B2 WMo (Pm-3m) was studied in PBEsol+DMFT, where its largest lasting magnetic moment of any d shell in the paramagnetic regime equals 0.083 μB, its max. instantaneous d moment equals 1.714 μB and its m*/m_band equals 1.056.
Within PBEsol+DMFT, Hf4NiSi (I422, no. 97) is found to have a largest lasting magnetic moment of any d shell in the paramagnetic regime of 0.066 μB, a max. instantaneous d moment of 1.048 μB and a m*/m_band of 1.037.
wolframite-type NiMoO4 (P2/c) (-2% biaxial strain in the (001) plane) was studied in PBEsol+DMFT (remark: not the ground state), where its largest lasting magnetic moment of any d shell in the paramagnetic regime equals 1.820 μB and its max. instantaneous d moment equals 1.875 μB.
MnPd5 (P-62m, no. 189) was studied in PBEsol+DMFT (remark: not the ground state), where its largest lasting magnetic moment of any d shell in the paramagnetic regime equals 4.142 μB and its max. instantaneous d moment equals 4.216 μB.
CrCdInF6 (P312, no. 149) was studied in PBEsol+DMFT, where its largest lasting magnetic moment of any d shell in the paramagnetic regime equals 2.933 μB and its max. instantaneous d moment equals 3.015 μB.
Within PBEsol+DMFT, Pd3In (Pm-3m, no. 221) (-1% uniaxial strain along [001]) is found to have a largest lasting magnetic moment of any d shell in the paramagnetic regime of 0.035 μB, a max. instantaneous d moment of 0.677 μB and a m*/m_band of 1.056.
Within PBEsol+DMFT, Ta2MoCN2 (Ama2) is found to have a largest lasting magnetic moment of any d shell in the paramagnetic regime of 0.000 μB, a max. instantaneous d moment of 1.685 μB and a m*/m_band of 1.058.
Within PBEsol+DMFT, MnCoGa (I4mm, no. 107) is found to have a largest lasting magnetic moment of any d shell in the paramagnetic regime of 3.039 μB and a max. instantaneous d moment of 3.308 μB.
TiNb2Mn3 (P4/mmm, no. 123) was studied in PBEsol+DMFT, where its largest lasting magnetic moment of any d shell in the paramagnetic regime equals 0.245 μB, its max. instantaneous d moment equals 1.884 μB and its m*/m_band equals 1.350.
Within PBEsol+DMFT, LaCo2SnSi (I4mm, no. 107) is found to have a largest lasting magnetic moment of any d shell in the paramagnetic regime of 0.241 μB, a max. instantaneous d moment of 1.420 μB and a m*/m_band of 1.363.
Within PBEsol+DMFT, Co4Pt (Immm, no. 71) (on the lattice of Co4Ni) is found to have a largest lasting magnetic moment of any d shell in the paramagnetic regime of 0.650 μB, a max. instantaneous d moment of 1.581 μB and a m*/m_band of 1.943.
Within PBEsol+DMFT, CoBiS (Pmn21) is found to have a largest lasting magnetic moment of any d shell in the paramagnetic regime of 0.187 μB, a max. instantaneous d moment of 1.386 μB and a m*/m_band of 1.434.